Computed values

We ran HSE on a (10-10) film of ZnHf2C (roughly 8 angstroms thick, using the ordered phase's crystallographic axes, outermost zinc atoms replaced by tin) and found that its calculated band gap is 0.00 eV.

We ran HSE on a SnMgSr2(110) slab (space group Fm-3m) (14.2 Å thick film) and found that its calculated band gap is 0.00 eV.

When ordered Mo0.5W0.5Rh2 (space group P-1) is calculated with BLYP, the calculated band gap is 0.00 eV.

We ran HSE on Ni2ZrSi6 (space group Immm) and found that its calculated band gap is 0.00 eV.

When a (010) film of Ba3Cu2O5 (about 8 Å thick (on the ordered crystal's own axes), with Pb for the outermost Ba) is calculated with SOGGA, the calculated band gap is 0.00 eV.

We ran HISS on a MnNaRb2F6(100) slab (space group I4/mmm) (8.8 Å thick film) and found that its calculated band gap is 4.88 eV.

We ran vdW-DF3-opt2 on ScZr4In5 (space group P4/mmm) and found that its calculated band gap is 0.00 eV.

We ran r²SCAN on the (100) surface of MnPd10 (space group C2/m) (13.4 Å film) and found that its calculated band gap is 0.00 eV.